HSE06 run on ZrSi2O6 (space group C2/c), Cl on O's site, site 8f at 0.14 0.26 0.21 (remark: further charges may be stable) finished: transition level above valence band (+1/0) = 5.24 eV, transition level below conduction band (+1/0) = 1.54 eV, transition level above valence band (0/-1) = 5.63 eV, transition level below conduction band (0/-1) = 1.16 eV
DD-RSH-CAM run on Hf2ON2 (space group I4/mmm), interstitial H finished: transition level above valence band (+1/-1) = 3.05 eV, transition level below conduction band (+1/-1) = 0.81 eV
r²SCAN with HSE06 band edges run on Y3Ga5O12 (space group Ia-3d), Ga on Y's site (remark: further charges may be stable) finished: transition level above valence band (+1/0) = 1.17 eV, transition level below conduction band (+1/0) = 4.18 eV, transition level above valence band (0/-2) = 4.71 eV, transition level below conduction band (0/-2) = 0.64 eV
r²SCAN run on 4H-CSi (space group P63mc), N–F complex (N_C–F_C) (remark: F_C–N_C(+4) may not be converged) finished: transition level above valence band (+4/+2) = 0.26 eV
HSE06 run on CuS5Sb2Sc (space group Cmc21), Mg dopant on a Cu site finished: transition level above valence band (+1/-1) = 1.40 eV, transition level below conduction band (+1/-1) = 0.17 eV
DD-RSH-CAM run on B10O21Pb6 (space group P-1), H interstitial finished: transition level above valence band (+1/-1) = 3.86 eV, transition level below conduction band (+1/-1) = 1.66 eV
r²SCAN with HSE06 band edges run on enargite-type Cu3PS4, vanadium dopant on a Cu site, on the 2a site, fractional coordinates 0, 0.15, 0 finished: transition level above valence band (+2/+1) = 0.39 eV, transition level below conduction band (+2/+1) = 1.85 eV, transition level above valence band (+1/0) = 1.45 eV, transition level below conduction band (+1/0) = 0.79 eV, transition level above valence band (0/-1) = 1.50 eV, transition level below conduction band (0/-1) = 0.74 eV
r²SCAN with HSE06 band edges run on orthorhombic-I O2Zr (space group Pbca), H interstitial finished: transition level above valence band (+1/-1) = 4.12 eV, transition level below conduction band (+1/-1) = 1.25 eV